First-principles data

Compound  Symmetry  Method  Result  measured
α-BeH2  No. 72  DFT-r2SCAN  calculated density 0.78 g/cm³; energy relative to competing phases -90 meV per atom; atomization energy per atom 2.91 eV per atom  BeH2 (amorphous): density = 0.65 g/cm³ (298 K)
Li2MnFeO4  No. 2  r2SCAN+U  total magnetic moment per atom 0.00 μB/atom  -
Sc6ZnAlO2  No. 225  DFT-r2SCAN  calculated density 3.95 g/cm³; atomization energy per atom 5.04 eV per atom; N(E_F) 0.50 per eV per atom  -
K2MnSnTe4  I-42m  r2SCAN+rVV10  volume per atom 33.2 Å^3/atom  -